orthorhombic YFe7Al5 (Imm2) by r2SCAN → volumetric mass density 5.58 g cm⁻³, ΔE vs. competing phases 44 meV/atom, cohesive energy of the solid 4.46 eV/atom, DOS(EF) 0.49 per eV per atom
tetragonal CrSe (P4_2/mmc) by r2SCAN → magnetization M 2.00 Bohr magnetons per atom